First-principles data

compound; symmetry; case; method; result
rhombohedral Cr8 Cu3 Se16 Zn1; R3m; -; DFT-r2SCAN; "Se c-axis RMS displacement at 298 K 0.086 Å; root mean square atomic displacement (Se, ⊥ c, 298 K) 0.086 Å"
monoclinic Fe1 O6 V2; C2/m; absolute temperature 600 K; r²SCAN+U; "cubic anharmonicity of the forces at classical thermal amplitudes as a percentage of the harmonic term 22; percent of heat-carrying phonon scattering due to four-phonon processes 16; coherences' conductivity κC as a percentage of total lattice thermal conductivity 25"
monoclinic Ca3 O12 Sr1 V4; Pm; -; r²SCAN+U and HSE06; "high-frequency dielectric constant 5.80; ε_ion 55.8; index of refraction 2.41; birefringence 0.119; reflectivity below the band gap 0.171; αel 32.2 Å³ per formula unit"
hexagonal Au1 La1 Sb1; P6_3/mmc; -; r²SCAN+rVV10; "average phonon frequency 99 cm^-1; Debye temperature θD from the average phonon frequency 190 K; largest phonon DOS gap 0 cm^-1; energy of zero-point lattice vibrations 18.4 meV/atom; isochoric specific heat capacity (298 K) 0.160 J/(g K)"